unsupported 8-cation-layer Hf0.5Zr0.5O2 (100) slab cleaved from the tetragonal P42/nmc phase, Miller indices referred to a 3.6 × 3.6 × 5.2 Å cell, alternating Hf and Zr planes, under -3% biaxial strain, clean surfaces by r2SCAN+rVV10 (remark: not checked against measurements; the film left that phase as it relaxed, and what it became depends on the search) => average bond distance in metal layer 1 counting from the face with the higher vacuum energy 2.109 Å, average bond distance in metal layer 2 counting from the face with the higher vacuum energy 2.118 Å, average bond distance in metal layer 3 counting from the face with the higher vacuum energy 2.139 Å, average bond distance in metal layer 4 counting from the face with the higher vacuum energy 2.128 Å, average bond distance in metal layer 5 counting from the face with the higher vacuum energy 2.127 Å, average bond distance in metal layer 6 counting from the face with the higher vacuum energy 2.141 Å
unsupported 8-cation-layer ZrO2 (112) slab cleaved from the tetragonal P42/nmc phase, 3 adsorbed H2O per face per 37 Å² surface unit cell, indices based on a 3.6 × 3.6 × 5.2 Å unit cell by r2SCAN+rVV10 (remark: not checked against measurements; it may have no barrier to the lower form; only metastable) => bond length averaged over cation layer 1 as counted from each of the two surfaces 2.098 Å, bond length averaged over cation layer 2 as counted from each of the two surfaces 2.143 Å, bond length averaged over cation layer 3 as counted from each of the two surfaces 2.144 Å, bond length averaged over cation layer 4 as counted from each of the two surfaces 2.146 Å
freestanding rutile-type TiO2 (P42/mnm) nanosheet with (101) faces and a thickness of 6 cation layers, 2×1 in-plane cell, uptake of 5 H2O per face per 50 Å² by r2SCAN+rVV10 (remark: not checked against measurements; some molecules are loosely bound and turn easily; sensitive to the arrangement of H) => average bond distance in metal layer 1 counting from the face with the higher vacuum energy 1.932 Å, average bond distance in metal layer 2 counting from the face with the higher vacuum energy 1.951 Å, average bond distance in metal layer 3 counting from the face with the higher vacuum energy 1.952 Å, average bond distance in metal layer 4 counting from the face with the higher vacuum energy 1.953 Å, average bond distance in metal layer 5 counting from the face with the higher vacuum energy 1.950 Å, average bond distance in metal layer 6 counting from the face with the higher vacuum energy 1.934 Å
unsupported (100) nanosheet comprising 4 cationic layers of orthorhombic Pca21-HfO2, bare slab, in-plane cell relaxed, areas taken before relaxation, polar axis [001] by r2SCAN+rVV10 (remark: not checked against measurements; the film left that phase as it relaxed, and what it became depends on the search) => bond length averaged over cation layer 1 as counted from each of the two surfaces 2.060 Å, bond length averaged over cation layer 2 as counted from each of the two surfaces 2.110 Å
a free-standing (001) film of 5 cation layers cut from rutile (P42/mnm) SnO2, bare by r2SCAN+rVV10 (remark: not checked against measurements) => bond length averaged over cation layer 1 as counted from each of the two surfaces 1.978 Å, bond length averaged over cation layer 2 as counted from each of the two surfaces 2.089 Å, bond length averaged over cation layer 3 as counted from each of the two surfaces 2.058 Å
β-Ga2O3 film (C2/m phase, (001) orientation, free-standing, 6 cation layers), orientation referred to a 12.2 Å × 3.0 Å × 5.8 Å cell, 2×1 periodic cell, after adsorption of 2 HF per 37 Å² on each face by r2SCAN+rVV10 (remark: not checked against measurements) => bond length averaged over cation layer 1 as counted from each of the two surfaces 1.914 Å, bond length averaged over cation layer 2 as counted from each of the two surfaces 1.931 Å, bond length averaged over cation layer 3 as counted from each of the two surfaces 1.930 Å
a free-standing (100) film of 4 cation layers cut from rutile (P42/mnm) GeO2, bare by r2SCAN+rVV10 (remark: not checked against measurements) => bond length averaged over cation layer 1 as counted from each of the two surfaces 1.862 Å, bond length averaged over cation layer 2 as counted from each of the two surfaces 1.886 Å
a free-standing (10-10) film of 6 cation layers cut from wurtzite (P63mc) GaN, 2×1 cell, with 3 HF taken up on each face per 33 Å² cell by r2SCAN+rVV10 (remark: not checked against measurements) => bond length averaged over cation layer 1 as counted from each of the two surfaces 1.915 Å, bond length averaged over cation layer 2 as counted from each of the two surfaces 1.948 Å, bond length averaged over cation layer 3 as counted from each of the two surfaces 1.948 Å